First-principles data

compound & case & theory & remark & result \\
\hline
C on Si's site near the interface of nitrided SiO2 on the polar faces of 4H-SiC & 0.7 Å into the 4H-SiC from interface 1, the Si face, (0001), of 4H-SiC against nitrided SiO2, at a site bonded to 3 C + 1 N, Fermi level at the VBM of 4H-SiC, against graphite and Si & HISS & one site in one model; not checked against measurements & formation energy (charge +2) 4.81 eV; formation energy (charge +1) 4.36 eV; formation energy (charge 0) 5.15 eV; formation energy (charge -1) 8.67 eV; formation energy (charge -2) 12.30 eV \\
F interstitial in amorphous In-Ga-O (In:Ga = 2:1) & site where it relaxes to a fluoride ion in the -1 charge state, F coordinated to Ga (1.98 Å) and In (2.26 Å), Fermi level at the CBM, relative to ½F$_{2}$ & HSE06 (relaxed in HSE06) & a learned potential made the glass; not checked against measurements; one site in one model & formation energy (charge -1) -2.93 eV \\
interface-adjacent H interstitial in the Al$_{2}$SiO$_{5}$/GaN(0001) heterostructure & 2.3 Angstrom into the amorphous Al$_{2}$SiO$_{5}$ layer from interface 2, the N-face (000$\bar{1}$) GaN/Al$_{2}$SiO$_{5}$ interface, +1 state bonded to 2 O, -1 state bonded to 1 Al, Fermi level at the top of the GaN valence band, against H$_{2}$ molecules & r²SCAN & one site in one model; not checked against measurements & formation energy (charge +1) -1.58 eV; formation energy (charge -1) 2.52 eV \\
interstitial Si near the interface of HfO2/SiO2 on Si(001) & 2.2 Å into the amorphous SiO2 from interface 2, the first interface of SiO2 with HfO2, bonded to 4 O at charge +2, bonded to 2 O at charge 0, Fermi level at the VBM of Si, against Si & HSE06 & one site in one model; its depth differs with its charge; not checked against measurements & formation energy (charge +1) 1.95 eV \\
SiH$_{3}$SiH$_{2}$* on Cl-precovered Ir(111), 7.8 Cl nm⁻² & A = 1.03 nm² & rev-vdW-DF2 & this method missed its lab check on clean surfaces; a bond is so stretched that an adsorbate may be little more than its pieces; the search may have missed a lower arrangement of the layer & formation energy (against SiH4(g) and H2(g)) -2.26 eV \\
near-interface V_O, amorphous HfO$_{2}$ on 1L WSe$_{2}$ & HfO$_{2}$ (amorphous), 5.2 Å in from interface 1, site with hafnium coordination 4, μ$_{e}$ at the valence band top of WSe$_{2}$ (monolayer), energy referred to O$_{2}$ molecules & r2SCAN+rVV10 & one site in one model; not checked against measurements & formation energy (charge +1) 5.46 eV; formation energy (charge 0) 6.41 eV \\
N_O defect near the interface between amorphous HfO$_{2}$ and the amorphous InGa$_{3}$Zn$_{2}$O$_{8}$ beneath it & 2.3 Å into the amorphous InGa3Zn2O8 from interface 1, at a site bonded to 2 Ga + 1 In, Fermi level at the VBM of amorphous InGa3Zn2O8, against N2 molecules and O2 molecules & HSE06 & one site in one model; includes a wider rearrangement of the stack; not converged with the cell's size; its depth differs with its charge; not checked against measurements & formation energy (charge +5) -5.95 eV; formation energy (charge +4) -4.95 eV \\
SiH$_{3}$ adsorbed on Si-terminated PtSi(011) (b < a < c) precovered with 5.1 F nm⁻² & A = 1.58 nm² & rev-vdW-DF2 & this method missed its lab check on clean surfaces & formation energy (against SiH4(g) and H2(g)) -0.39 eV; change in adsorption energy from the clean surface (positive if weaker) 0.51 eV \\